DFT results

GaZn2Ba (space group R-3m) by r2SCAN meta-GGA => energy width ΔE of the hyperbolic window 0.00 eV, interband ε_2 averaged over 800–2500 nm 25
CuRhNiSr (space group R3m) by r2SCAN meta-GGA => energy width ΔE of the hyperbolic window 0.00 eV, interband ε_2 averaged over 800–2500 nm 32
AgIn3Bi (space group P21/m) by r2SCAN+rVV10 => energy width ΔE of the hyperbolic window 0.00 eV, interband ε_2 averaged over 800–2500 nm 77
ordered Cu7In0.5Ga0.5 (space group P4/mmm) by r2SCAN meta-GGA => energy width ΔE of the hyperbolic window 0.00 eV, interband ε_2 averaged over 800–2500 nm 22